Simulation summary

Within DFT-r2SCAN, rhombohedral Hf2W3Mn (R-3m) is found to have a DOS near E_F (about ±0.2 eV) of 0.491 states/eV per atom. trigonal Ni2AuSn2 (P3m1) (under an applied pressure of 3 GPa) was studied in DFT-PBEsol, where its DOS near E_F (about ±0.2 eV) equals 0.397 states/eV per atom. cubic Ti2MoPt (Fm-3m) (same cell size and shape as Hf2MoPt) was studied in LAK, where its DOS near E_F (about ±0.2 eV) equals 0.398 states/eV per atom and its Fermi-surface average of v_F equals 2.606 10⁵ m/s. W4C2SiGe (P-6m2) (on the lattice of Ta4C2SiGe) was studied in DFT (LDA), where its DOS near E_F (about ±0.2 eV) equals 0.522 states/eV per atom. hexagonal HfAu5 (P-62m) was studied in DFT-r2SCAN, where its DOS near E_F (about ±0.2 eV) equals 0.519 states/eV per atom, its free-carrier plasma energy averaged over all directions equals 5.245 eV, its basal-plane Drude plasma energy ħω_p equals 4.899 eV, its intraband plasma energy for polarisation parallel to the c axis equals 5.877 eV, its product of resistivity and electron mean free path, averaged over directions equals 12.06 10⁻¹⁶ Ω m² and its product of resistivity and electron mean free path in the ab plane equals 14.51 10⁻¹⁶ Ω m². Within DFT-PBEsol, tetragonal PdCo8 (I4/mmm) (ε_biax = +3% in the (001) plane, all other strains zero) is found to have a DOS near E_F (about ±0.2 eV) of 1.096 states/eV per atom, a spin polarization near the Fermi level of -72.43 %, a highest spin magnetic moment among all atomic sites of 1.775 μ_B, an E(ε) − E(0) of 29.18 meV/atom and a half-trace of the in-plane stress tensor (compression negative) of 13.00 GPa. orthorhombic BeHgMnSe3 (Imm2) (same cell size and shape as BeHgCdSe3) was studied in DFT-PBEsol, where its DOS near E_F (about ±0.2 eV) equals 0.016 states/eV per atom and its highest spin magnetic moment among all atomic sites equals 4.291 μ_B. Within DFT-r2SCAN, cubic TiMo2Al (F-43m) is found to have a DOS near E_F (about ±0.2 eV) of 1.029 states/eV per atom, a Fermi-surface average of v_F of 2.547 10⁵ m/s, a free-carrier plasma energy averaged over all directions of 3.676 eV and a product of resistivity and electron mean free path, averaged over directions of 12.39 10⁻¹⁶ Ω m². orthorhombic Gd2MnCo2 (Immm) was studied in HISS (remark: not the ground state; doubtful: it relaxed to a cell whose proportions differ from the given one's by over 8%), where its DOS near E_F (about ±0.2 eV) equals 0.525 states/eV per atom, its spin polarization near the Fermi level equals 25.07 % and its highest spin magnetic moment among all atomic sites equals 7.142 μ_B. tetragonal VPd (P4/mmm) was studied in DFT-PBEsol, where its DOS near E_F (about ±0.2 eV) equals 0.923 states/eV per atom, its Fermi-surface average of v_F equals 3.923 10⁵ m/s, its G_H equals 105.2 GPa, its E_VRH equals 272.6 GPa, its elastic stiffness coefficient c11 equals 433.8 GPa and its elastic stiffness coefficient c12 equals 78.23 GPa. tetragonal Ta2NbRu (P4/mmm) (under biaxial strain of -2.25% in the (100) plane) was studied in DFT-r2SCAN, where its DOS near E_F (about ±0.2 eV) equals 0.492 states/eV per atom, its Fermi-surface average of v_F equals 5.689 10⁵ m/s, its E(ε) − E(0) equals 18.78 meV/atom and its half-trace of the in-plane stress tensor (compression negative) equals -8.312 GPa. tetragonal MgZr2Au3 (P4/mmm) was studied in DFT-HSE06, where its DOS near E_F (about ±0.2 eV) equals 0.580 states/eV per atom.